{"compound": "Mo₃Si(110) surface reaction CH₂N* → HCN* + H* (Si-terminated slab, 17.7 at./nm² of preadsorbed Si)", "system": "slab cell with a surface area of 1.35 nm²", "method": "harmonic transition-state theory on optB88-vdW//rev-vdW-DF2", "remark": "the same calculation in rev-vdW-DF2 missed its lab check on clean surfaces' barriers; the surface itself rearranges; the layer rearranges into a lower form than its reference; the search may have missed a lower arrangement of the layer", "log10 of the site-normalized backward rate constant in s⁻¹ at unit coverages, 300 °C": 5.1}
{"compound": "elementary step SiH₂Cl₂* → SiH₂Cl* + Cl* on NiSi(111) (Ni/Si termination) precovered with 6.9 Cl nm⁻²", "system": "slab cell with a surface area of 1.16 nm²", "method": "harmonic transition-state theory on optB88-vdW//rev-vdW-DF2", "remark": "the same calculation in rev-vdW-DF2 missed its lab check on clean surfaces' barriers; the layer rearranges into a higher form than its reference, and a lower one may exist", "log10 of the site-normalized backward rate constant in s⁻¹ at unit coverages, 300 °C": 2.0}
{"compound": "the reaction Al(iPr-amd)(C2H5)2* → Al(iPr-amd)(C2H5)* + C2H5* on Al-terminated NiAl(100)", "system": "iPr-amd: N,N'-diisopropylacetamidinate", "method": "harmonic transition-state theory on optB88-vdW//rev-vdW-DF2", "remark": "the same calculation in rev-vdW-DF2 missed its lab check on barriers", "log10 of the site-normalized backward rate constant in s⁻¹ at unit coverages, 300 °C": -0.5, "log10 of the reactive sticking probability at 300 °C": 0.0}
{"compound": "reaction ZrCp2Cl2* → ZrCp2Cl* + Cl* on Si-terminated ZrSi2(021) (axes c < a < b)", "method": "harmonic transition-state theory on RPBE//rev-vdW-DF2", "remark": "DFT didn't follow the whole path", "log10 of the site-normalized backward rate constant in s⁻¹ at unit coverages, 300 °C": 4.2, "log10 of the reactive sticking probability at 300 °C": -16.5}
{"compound": "reaction AlH(CH3)2* → AlH(CH3)* + CH3* on Al-terminated γ-TiAl(110) precovered with 3.7 CH3CH(CH3)O per nm²", "system": "slab cell with a surface area of 1.37 nm²", "method": "harmonic transition-state theory on rev-vdW-DF2", "remark": "this method missed its lab check on clean surfaces' barriers; the layer rearranges into a higher form than its reference, and a lower one may exist; the search may have missed a lower arrangement of the layer; the barrier may be far too high, as the top wasn't joined to the reactant; no saddle, as the path falls straight to the products; further bonds break past the saddle", "log10 of the site-normalized backward rate constant in s⁻¹ at unit coverages, 300 °C": -0.1}
{"compound": "the reaction SiHCl3* → SiHCl2* + Cl* on Si-terminated IrSi(011) (axes b < a < c) precovered with 7.6 Si per nm²", "system": "1.57 nm² cell", "method": "harmonic transition-state theory on RPBE//rev-vdW-DF2", "remark": "the surface itself rearranges; a pose with a barely broken bond is lower; an adsorbed state may be short-lived; the saddle is mainly another motion than the bond's breaking", "log10 of the site-normalized backward rate constant in s⁻¹ at unit coverages, 300 °C": 0.5}
{"compound": "elementary step CuI* → Cu* + I* on the Al-terminated θ-CuAl₂(001) surface pre-covered with 6.2 C₂H₅ per nm²", "system": "slab cell with a surface area of 1.46 nm²", "method": "harmonic transition-state theory on rev-vdW-DF2", "remark": "this method missed its lab check on clean surfaces' barriers; the surface itself rearranges; the layer rearranges into a lower form than its reference; an adsorbed atom has sunk below the surface; the layer has a lower arrangement that the search missed; the barrier may be too high, as the path starts above the reactants' lowest state; the saddle has no imaginary mode on a rigid slab", "log10 of the site-normalized backward rate constant in s⁻¹ at unit coverages, 300 °C": 5.7}
{"compound": "reaction Ru(CO)2* → Ru(CO)* + CO* on Ru/Si-terminated CsCl-type RuSi(110) precovered with 8.2 SiCl per nm²", "system": "slab cell with a surface area of 0.97 nm²", "method": "harmonic transition-state theory on r²SCAN+rVV10//rev-vdW-DF2", "remark": "the same calculation in rev-vdW-DF2 missed its lab check on clean surfaces' barriers; the layer rearranges into a higher form than its reference, and a lower one may exist; the layer rearranges into a lower form than its reference; the layer has a lower arrangement that the search missed; the barrier may be too high, as the path starts above the reactants' lowest state; the surface itself rearranges; the search may have missed a lower arrangement of the layer; the layer is metastable; no saddle was found on the path", "log10 of the site-normalized backward rate constant in s⁻¹ at unit coverages, 300 °C": -19.7}
{"compound": "reaction SiH₂Cl₂* → SiH₂Cl* + Cl* on Si-terminated PtSi(011) (axes b < a < c) precovered with 5.1 F per nm²", "system": "slab cell with a surface area of 1.58 nm²", "method": "harmonic transition-state theory on rev-vdW-DF2", "remark": "this method missed its lab check on clean surfaces' barriers; the surface itself rearranges; the layer rearranges into a higher form than its reference, and a lower one may exist", "log10 of the site-normalized backward rate constant in s⁻¹ at unit coverages, 300 °C": 4.5}
{"compound": "the reaction Pt(MeCp)(CH3)3* + H* → Pt(MeCp)(CH3)2* + CH4* on Pt(111)", "method": "harmonic transition-state theory on RPBE//rev-vdW-DF2", "remark": "an adsorbate's ring lies on the surface, and has nearly left its metal", "log10 of the site-normalized backward rate constant in s⁻¹ at unit coverages, 300 °C": -12.1}
{"compound": "N₂O* → NO* + N* on acac-precovered Ir(111) (3.1 acac/nm²)", "system": "1.61 nm² cell, acac: acetylacetonate", "method": "harmonic transition-state theory on RPBE//rev-vdW-DF2", "remark": "the layer rearranges into a lower form than its reference; the layer has a lower arrangement that the search missed; the barrier may be far too high, as the path may not begin at the reactant's lowest pose; the search may have missed a lower arrangement of the layer", "log10 of the site-normalized backward rate constant in s⁻¹ at unit coverages, 300 °C": 1.0}
{"compound": "*SiH₄ → *SiH₃ + *H on Ru(101̄5) predosed with silicon to 5.9 atoms nm⁻²", "system": "slab cell with a surface area of 1.35 nm²", "method": "harmonic transition-state theory on optB88-vdW//rev-vdW-DF2", "remark": "the same calculation in rev-vdW-DF2 missed its lab check on clean surfaces' barriers; no saddle was found on the path", "log10 of the site-normalized backward rate constant in s⁻¹ at unit coverages, 300 °C": 5.0, "log10 of the reactive sticking probability at 300 °C": 0.0}
{"compound": "loss of CH₃ from adsorbed AlH(CH₃)₂, giving AlH(CH₃)* and CH₃*, on Al-terminated Al₃Ti(110) already carrying 3.6 CH₃CH(CH₃)O per nm²", "system": "slab cell with a surface area of 1.4 nm²", "method": "harmonic transition-state theory on r²SCAN+rVV10//rev-vdW-DF2", "remark": "the same calculation in rev-vdW-DF2 missed its lab check on clean surfaces' barriers; the layer rearranges into a higher form than its reference, and a lower one may exist; only an estimate, as no saddle converged; may be too fast, as any rise to the separated fragments isn't counted", "log10 of the site-normalized backward rate constant in s⁻¹ at unit coverages, 300 °C": 6.3}
{"compound": "elementary step SiH₄* + Cl* ⟶ SiH₃* + HCl* on Cl-precovered Mo(321) at 7.2 Cl per nm²", "system": "slab cell with a surface area of 1.11 nm²", "method": "harmonic transition-state theory on optB88-vdW//rev-vdW-DF2", "remark": "the same calculation in rev-vdW-DF2 missed its lab check on clean surfaces' barriers; the barrier may be far too high, as the path may not begin at the reactant's lowest pose; the layer rearranges into a higher form than its reference, and a lower one may exist; the path's real top is probably higher; a lower path, on which other bonds change too, may exist; only an estimate, as no saddle converged", "log10 of the site-normalized backward rate constant in s⁻¹ at unit coverages, 300 °C": -12.1}
{"compound": "reaction Co(acac)3* + H* → Co(acac)2* + Hacac* on Al/Co-terminated CoAl(110)", "system": "Hacac: acetylacetone (enol), acac: acetylacetonate", "method": "harmonic transition-state theory on optB88-vdW//rev-vdW-DF2", "remark": "the same calculation in rev-vdW-DF2 missed its lab check on barriers; the program warned about an electronic state; DFT didn't follow the whole path", "log10 of the site-normalized backward rate constant in s⁻¹ at unit coverages, 300 °C": -4.5}
{"compound": "elementary step Si₃H₈* + * → SiH₃SiHSiH₃* + H* on Mo₅Si₃(110) with Si termination", "method": "harmonic transition-state theory on optB88-vdW//rev-vdW-DF2", "remark": "the same calculation in rev-vdW-DF2 missed its lab check on barriers; it probably has a faster way to split; a reactant or product has no intact minimum", "log10 of the site-normalized backward rate constant in s⁻¹ at unit coverages, 300 °C": 1.3}
{"compound": "the reaction CoCl2* → CoCl* + Cl* on Co/Si-terminated CoSi(100) precovered with 8.5 Cl per nm²", "system": "1.17 nm² cell", "method": "harmonic transition-state theory on r²SCAN+rVV10//rev-vdW-DF2", "remark": "the same calculation in rev-vdW-DF2 missed its lab check on clean surfaces' barriers; the surface itself rearranges; the energy of spin polarization is rev-vdW-DF2's; the layer rearranges into a higher form than its reference, and a lower one may exist; an adsorbed state may be short-lived; the barrier may be too high, as the path starts above the reactants' lowest state; the products may have a lower form, or attract; only an estimate, as no saddle converged; the slab's lower magnetic state isn't used; may be off by tenths of an eV, from the treatment of spin", "log10 of the site-normalized backward rate constant in s⁻¹ at unit coverages, 300 °C": 8.9}
{"compound": "reaction AlCpCl* → AlCl* + (Cp)* on Al/Ru-terminated RuAl(110)", "method": "harmonic transition-state theory on optB88-vdW//rev-vdW-DF2", "remark": "the same calculation in rev-vdW-DF2 missed its lab check on barriers", "log10 of the site-normalized backward rate constant in s⁻¹ at unit coverages, 300 °C": 9.2}
{"compound": "adsorbed Mo(CO)₄ splitting into adsorbed Mo(CO)₃ and CO on tetragonal MoSi₂(110) with Mo/Si termination", "method": "harmonic transition-state theory on r²SCAN+rVV10//rev-vdW-DF2", "remark": "the same calculation in rev-vdW-DF2 missed its lab check on barriers", "log10 of the site-normalized backward rate constant in s⁻¹ at unit coverages, 300 °C": 10.2}
{"compound": "the reaction Ti(N(CH3)2)3(Cp)* → Ti(cyclo[CCHCHCHCH])(N(CH3)2)3* + H* on Si-terminated TiSi(210) (axes b < c < a)", "method": "harmonic transition-state theory on r²SCAN+rVV10//rev-vdW-DF2", "remark": "the same calculation in rev-vdW-DF2 missed its lab check on barriers; an adsorbate's ring lies on the surface, and has nearly left its metal; the barrier may be too low, as DFT didn't follow the whole path", "log10 of the site-normalized backward rate constant in s⁻¹ at unit coverages, 300 °C": -1.2}
{"compound": "SiH₂Cl–H bond-breaking step SiH₃Cl* → SiH₂Cl* + H* on Si-terminated NiSi₂(111) with 1.7 PF₃ nm⁻² preadsorbed", "system": "slab cell with a surface area of 1.15 nm²", "method": "harmonic transition-state theory on r²SCAN+rVV10//rev-vdW-DF2", "remark": "the same calculation in rev-vdW-DF2 missed its lab check on clean surfaces' barriers; an adsorbed state may be short-lived", "log10 of the site-normalized backward rate constant in s⁻¹ at unit coverages, 300 °C": -1.4}
{"compound": "the reaction CoCl2* → CoCl* + Cl* on Si-terminated CoSi2(111) precovered with 9.0 Cl per nm²", "system": "1.12 nm² cell", "method": "harmonic transition-state theory on RPBE//rev-vdW-DF2", "remark": "the surface itself rearranges; the layer rearranges into a higher form than its reference, and a lower one may exist; the saddle has no imaginary mode on a rigid slab; may include a further rebuilding of the surface; the saddle is mainly another motion than the bond's breaking", "log10 of the site-normalized backward rate constant in s⁻¹ at unit coverages, 300 °C": 5.7}
{"compound": "the reaction Ni(tmeda)Cl2* + Al(C2H5)3* → Ni(tmeda)Cl* + Al(C2H5)3Cl* on Al-terminated Ni2Al3(10-11)", "system": "tmeda: tetramethylethylenediamine", "method": "harmonic transition-state theory on optB88-vdW//rev-vdW-DF2", "remark": "the same calculation in rev-vdW-DF2 missed its lab check on barriers; only an estimate, as no saddle converged; a reactant or product has no intact minimum", "log10 of the site-normalized backward rate constant in s⁻¹ at unit coverages, 300 °C": 4.3}
{"compound": "reaction Rh(cod)(Cp)* → Rh(cyclo[CH₂CH₂CHCHCH₂CHCHCH])(Cp)* + H* on Rh(211)", "system": "cod: 1,5-cyclooctadiene", "method": "harmonic transition-state theory on RPBE//rev-vdW-DF2", "remark": "an adsorbate's ring lies on the surface, and has nearly left its metal", "log10 of the site-normalized backward rate constant in s⁻¹ at unit coverages, 300 °C": -3.9}